tetragonal CaPdAlSi2 (space group #119) was studied in HSE (remark: without LO-TO splitting), where its ω_max(Γ) equals 449 cm⁻¹.
orthorhombic CsAuS (space group #63) was studied in GGA-PBEsol, where its E_form equals -0.77 eV per atom.
Within evGW0@r²SCAN, Sr2CdH6 (space group Fm-3m) (on the lattice of Ba2CdH6) is found to have a theoretical smallest valence-to-conduction band gap at the same k-point of 2.990 eV.
Within LDA, trigonal ScGaN2 (space group #156) (-3% [1-100] uniaxial strain) is found to have a theoretical band gap of 2.38 eV.
Within GGA-PBEsol, MgCdSi2Sb3As (space group P1) is found to have a K0 of 52 GPa.
tetragonal BaIrGe (space group #129) ((001) plane strained biaxially by +1.5%) was studied in SevenNet-0 (machine-learned potential), where its E(ε) − E(0) equals 1.272 meV/atom and its mean in-plane stress σ∥ (positive = tensile) equals 0.533 GPa.
tetragonal RbScO2 (space group #129) (pressure: 3 GPa) was studied in r²SCAN+D3(BJ), where its lowest q = 0 optical phonon frequency ν_opt (minus sign if imaginary) equals 75.78 cm⁻¹, its ⟨ε∞⟩ equals 3.180, its long-wavelength index of refraction (isotropic average) equals 1.783 and its optical birefringence (extraordinary minus ordinary) equals 0.066.
Within PET-OMAD-S+D3(BJ) (machine-learned potential), tetragonal Sc2InAlN4 (space group #99) is found to have an average volume per atom of 10.7 Å^3/atom.
Within HSE, InAl2As3 (space group Imm2) is found to have an average volume per atom of 24.5 Å^3/atom.
Within GGA-PBEsol, rhombohedral Sr3Y4O9 (space group #146) is found to have a theoretical band gap of 3.67 eV.
Within HSE, rhombohedral PdSnS2 (space group #166) is found to have an average volume per atom of 18.4 Å^3/atom.
Within GGA-PBEsol, Pt2AgZn (space group Pmm2) is found to have an E_form of -0.19 eV per atom.
rhombohedral ScTl2InCl6 (space group #146) (+3% [1-100] uniaxial strain, lateral dimensions fixed) was studied in GGA-PBEsol, where its E(ε) − E(0) equals 2.590 meV/atom and its σ_uniaxial (tensile > 0) equals 0.882 GPa.
Within r²SCAN-L, hexagonal RbYS2 (space group #194) ((10-10) plane strained biaxially by +1.5%) is found to have an E(ε) − E(0) of 3.142 meV/atom and a mean in-plane stress σ∥ (positive = tensile) of 1.362 GPa.
wurtzite gallium mononitride (space group #186) ((11-20) plane strained biaxially by +1%) was studied in PET-MAD-S 1.6 (machine-learned potential), where its E(ε) − E(0) equals 2.780 meV/atom and its mean in-plane stress σ∥ (positive = tensile) equals 3.857 GPa.
rhombohedral Na2MnSnI6 (space group #146) was studied in HISS, where its average volume per atom equals 37.6 Å^3/atom.
Within CHGNet 0.3.0 (machine-learned potential), rhombohedral Ga5N3As2 (space group #160) ((10-10) plane strained biaxially by -2%) is found to have an average volume per atom of 15.3 Å^3/atom.
Within HSE, InBN2 (space group P-4m2) (+0.75% biaxial strain in the (110) plane) is found to have a theoretical smallest valence-to-conduction band gap at the same k-point of 1.888 eV.
orthorhombic AgBC4P2N2 (space group #35) was studied in GGA-PBEsol, where its average volume per atom equals 21.9 Å^3/atom.
Within GW (G0W0@LDA), rock-salt magnesium selenide (space group #225) ((001) plane strained biaxially by -1%) is found to have a theoretical smallest valence-to-conduction band gap at the same k-point of 3.599 eV. Measurements on unstrained MgSe (zinc blende, F-43m) find a band gap of 4.05 eV (300 K).
Within GGA-PBEsol, Ti2InAl3 (space group Cmmm) is found to have a room-temperature resistivity of 16.8 μΩ·cm.
Within PET-OMat-S (machine-learned potential), tetragonal In3BiTe4 (space group #139) is found to have an E_form of -0.25 eV per atom.
Within PET-OMat-S (machine-learned potential), tetragonal NiPt2 (space group #139) is found to have a lowest q = 0 optical phonon frequency ν_opt (minus sign if imaginary) of 94.03 cm⁻¹.
Within GGA-PBEsol, orthorhombic Zr3InN (space group #47) is found to have a room-temperature resistivity of 65.7 μΩ·cm.